[LAK on r2SCAN geometries] amorphous form of InGaZnO4, Zn atom (bonded to 5 O; 3.78 Å from the defect) at an O vacancy holding one H (charge +1; as H on metal; the missing O was bonded to 3 In and 1 Ga; nearest metals Ga at 1.9 Å, In at 2.2 Å, In at 2.4 Å, In at 2.6 Å and Ga at 3.6 Å) (remark: such values missed their lab check; a learned potential made the glass; the sign means little, as η is near 1): quadrupole coupling C_Q of ⁶⁷Zn = -13.5 MHz
[DFT (r2SCAN)] amorphous oxide with a metal composition of In:Ga:Zn = 1:1:2, Zn atom (with a share of the trapped electrons; neighbours O at 1.97, 2.00 and 2.01 Å; nearest metal In at 2.53 Å; 2.34 Å from the defect) at an O vacancy holding one H (charge -1; as H on metal; the missing O was bonded to 1 In, 1 Ga and 2 Zn; nearest metals Zn at 2.1 Å, In at 2.3 Å, Zn at 2.3 Å, Ga at 2.5 Å and Ga at 3.4 Å) (remark: such values missed their lab check; a learned potential made the glass; metals trap two of the electrons, and in HSE06 such forms are almost never as stable as charge +1; includes a lasting rearrangement of the glass): quadrupole coupling C_Q of ⁶⁷Zn = 17.8 MHz, field-gradient asymmetry η = 0.32